Computed values

## magnesium aluminium oxide (MgAl₂O₄) [Fd3̄m, no. 227], mode I cleavage on (100), spinel structure, cut between atomic planes 0.90 Å apart, O outermost on one side and Mg on the other
PBEsol on rescaled r2SCAN geometries results
remark: not checked against measurements
peak traction (in rigid separation, estimated at r2SCAN's peak opening): 31.1 GPa